DFT results

Ba2Pd3AuGe4 in No. 115 by r²SCAN => occupation n_4s per Ge atom 1.6, Ge 4s-band center vs. E_F (occupied states) -8.38 eV, occupation n_4p per Ge atom 3.0, Ge 4p-band center vs. E_F (occupied states) -2.77 eV
Na2Mg2BiAs in No. 99 by r2SCAN+rVV10 => occupation n_6s per Bi atom 1.8, DOS-weighted average of E − E_VBM over occupied Bi 6s states -10.33 eV, occupation n_6p per Bi atom 4.8, DOS-weighted average of E − E_VBM over occupied Bi 6p states -1.71 eV, occupation n_4s per As atom 1.8, DOS-weighted average of E − E_VBM over occupied As 4s states -10.20 eV
Ho2ZrS5 in No. 62 by r²SCAN => bulk modulus B_0 93 GPa
C6H6ClN5 in P21 by r2SCAN+rVV10 => hole effective mass along a direction 9° from [10−1] 20 mₑ, hole effective mass along the b axis 21 mₑ
KLi2VCl6 in No. 148 by r2SCAN+U+rVV10 => electron DOS effective mass 4.5 mₑ, effective DOS N_c (T = 300 K) 2.4e+20 cm⁻³, energy offset of the next same-spin conduction band 1.58 eV, opposite-spin CB edge relative to the overall CB minimum 1.21 eV, m_h 5.3 mₑ, hole DOS effective mass 7.2 mₑ
Ag2Au4Ga in Cmmm by r²SCAN => density of states at the Fermi energy 0.28 per eV per atom
V6Mn5Co in No. 71 by r²SCAN => cell volume per atom 12.8 Å^3/atom
Al5C3N in No. 186 by r²SCAN => occupation n_3p per Al atom 1.2, DOS-weighted average of E − E_VBM over occupied Al 3p states -5.30 eV, occupation n_2p per C atom 3.9, DOS-weighted average of E − E_VBM over occupied C 2p states -3.16 eV, occupation n_2p per N atom 4.5, DOS-weighted average of E − E_VBM over occupied N 2p states -4.51 eV